Simulation summary

Within optB88-vdW, Pt4 Sc1 Sr2 Zn3 (space group No. 21) is found to have a D(E) averaged from about 0.4 eV below to about 0.4 eV above E_F of 0.437 states/eV per atom. A Cu_Co center in Ba1 Co1 Gd2 O5 (space group No. 71) (1-in-4 replacement) was studied in DFT (r2SCAN) (remark: doubtful), where its D(E) averaged from about 0.4 eV below to about 0.4 eV above E_F equals 0.074 states/eV per atom, its spin polarisation near the Fermi level equals 4.30 %, its total spin magnetic moment of the cell equals 64.05 μ_B and its highest spin moment of any atom equals 6.924 μ_B. Within HSE03, Ni substituting for Rh in HfRh2Ga (space group I4/mmm) (1 in 16) is found to have a D(E) averaged from about 0.4 eV below to about 0.4 eV above E_F of 0.264 states/eV per atom. Within DFT (LDA), a C_N center (site 1 of 2) in N6 Y5 Zr1 (space group No. 12) (1-in-18 replacement) is found to have a D(E) averaged from about 0.4 eV below to about 0.4 eV above E_F of 0.106 states/eV per atom.